At the RPBE on rescaled r²SCAN geometries level, an extra O atom in amorphous Ru72B28 (mean over cells, most stable site half filled in equilibrium with ideal triplet O2 gas) (remark: not checked against measurements; a learned potential made the glass) shows a gas pressure at 25 °C as log₁₀(p/bar) of 3.8, a gas pressure at 100 °C as log₁₀(p/bar) of 5.0 and a gas pressure at 400 °C as log₁₀(p/bar) of 7.0. According to RPBE on rescaled r²SCAN geometries, an extra H atom in amorphous Ta50N32O18 (mean over cells, most stable site half filled in equilibrium with ideal H2 gas) (remark: not checked against measurements; a learned potential made the glass) has a gas pressure at 25 °C as log₁₀(p/bar) of -4.0, a gas pressure at 100 °C as log₁₀(p/bar) of -1.8 and a gas pressure at 400 °C as log₁₀(p/bar) of 2.2. At the PBEsol on rescaled r²SCAN geometries level, an extra H atom in amorphous W2N (mean over cells, most stable site half filled in equilibrium with ideal H2 gas) (remark: not checked against measurements; the glass itself settled at a site, which makes this unsure; a learned potential made the glass) shows a gas pressure at 25 °C as log₁₀(p/bar) of -7.7, a gas pressure at 100 °C as log₁₀(p/bar) of -4.8 and a gas pressure at 400 °C as log₁₀(p/bar) of 0.5. At the r2SCAN level, one additional O atom incorporated in an amorphous TaC matrix (mean over cells, most stable site half filled in equilibrium with ideal triplet O2 gas) (remark: not checked against measurements; the glass itself settled at a site, which makes this unsure; a most stable site has a host atom moved to another place, and a lower one may have been missed; a learned potential made the glass) shows a gas pressure at 25 °C as log₁₀(p/bar) of -123.3, a gas pressure at 100 °C as log₁₀(p/bar) of -96.6 and a gas pressure at 400 °C as log₁₀(p/bar) of -49.4.